Calculated properties

When tetragonal Na2NiH5 (P4/mmm, #123) is calculated with r2SCAN, the volume is 10.3 Å³/atom.
When hexagonal ZnO (P63mc, #186) is calculated with r2SCAN, the C11 is 210 GPa, the C12 is 134 GPa, the C13 is 107 GPa, the C33 is 236 GPa and the C44 is 35.9 GPa.
When monoclinic Y2Ir2Si (C2/c, #15) is calculated with r2SCAN, the ρλ figure of merit along the worst transport axis is 28.5 ×10⁻¹⁶ Ω m².
When cubic Hf2CoIr (Fm-3m, #225) is calculated with r2SCAN, the 5d-projected electron count per Hf site in the occupied bands is 3.1, the occupied Hf 5d band center relative to the Fermi level is -3.05 eV, the 3d-projected electron count per Co site in the occupied bands is 7.8, the occupied Co 3d band center relative to the Fermi level is -2.46 eV, the 5d-projected electron count per Ir site in the occupied bands is 7.8 and the occupied Ir 5d band center relative to the Fermi level is -3.81 eV.